Simulation summary

We ran DFT-r2SCAN on tetragonal Rh4AgGa5 (P4/mmm, #123) and found that its E_form is -0.5 eV atom⁻¹.
When 193Ir Mössbauer spectroscopy of trigonal Cs2IrF6 (P-3m1, #164) is calculated with DFT-r2SCAN, the Ir Mössbauer shift δ (w.r.t. Ir metal) is -1.62 mm/s.
When monoclinic IrP3O9 (Cc, #9) is calculated with DFT-r2SCAN, the average Bader volume per Ir atom is 13.6 Å^3, the average Bader volume per P atom is 2.9 Å^3 and the average Bader volume per O atom is 15.2 Å^3.
We ran DFT-r2SCAN on tetragonal ordered La4Sn0.5Ge2.5 (I-4, #82) and found that its C11 is 97.6 GPa, its C12 is 25.2 GPa, its C13 is 26.1 GPa, its C33 is 105 GPa, its C44 is 26.0 GPa and its C66 is 23.9 GPa.
When monoclinic NbVIr2Sn2 (Pm, #6) is calculated with r2SCAN shifted to the HSE06 gap, the calculated onset energy in excess of the band gap Eg is 0.61 eV, the direct absorption edge (α = 10 μm⁻¹) is 1.97 eV, the linear absorption coefficient (direct transitions, 589 nm) is 37 per μm and the ideal solar cell efficiency for a 0.5 μm thick absorber with direct absorption only is 17.6 %.
We ran DFT-r2SCAN on orthorhombic Ca2Ru2Al (Immm, #71) and found that its optical reflectivity R at 450 nm is 49 %, its optical reflectivity R at 550 nm is 56 %, its optical reflectivity R at 633 nm is 57 % and its optical reflectivity R at 650 nm is 56 %.
We ran DFT-r2SCAN on ScRh6SiP3 (P-6) and found that its average interband dielectric loss factor ε″ over the 800–2500 nm band is 31.
When Pd12CuZn3 (P4/mmm) is calculated with DFT-r2SCAN, the imaginary dielectric function ε2 (interband only) at 0.5 eV is 115, the imaginary dielectric function ε2 (interband only) at 0.75 eV is 53, the imaginary dielectric function ε2 (interband only) at 1 eV is 27, the imaginary dielectric function ε2 (interband only) at 1.25 eV is 21, the imaginary dielectric function ε2 (interband only) at 1.5 eV is 20 and the imaginary dielectric function ε2 (interband only) at 2 eV is 16.
When triclinic C8H24AlGe2P (P-1, #2) is calculated with r2SCAN+rVV10 shifted to the HSE06 gap, the direct absorption edge (α = 1 μm⁻¹) is 5.33 eV, the calculated onset energy in excess of the band gap Eg is 0.40 eV, the direct absorption edge (α = 10 μm⁻¹) is 5.76 eV, the linear absorption coefficient (direct transitions, 589 nm) is 0.00 per μm and the ideal solar cell efficiency for a 0.5 μm thick absorber with direct absorption only is 0.0 %.
We ran r2SCAN+rVV10 on Na3EuBr6 (R3) and found that its valence-band effective DOS at room temperature is 4.7e+19 cm⁻³, its energy separation to the next valence band of the same spin is 0.01 eV and its energy offset to the valence-band maximum of the other spin channel is 0.24 eV.
We ran r2SCAN+rVV10 on Cs2Y2NpSe6 (C2/m) and found that its Se 4p PDOS per atom integrated over occupied states is 4.7 and its mean energy of the filled selenium 4p states measured from the valence band edge is -1.50 eV.
When monoclinic NaTl2NpCl8 (P2/m, #10) is calculated with r2SCAN+rVV10, the saturation magnetic polarisation Js is 0.064 T and the spin polarization at the Fermi level is 65 %.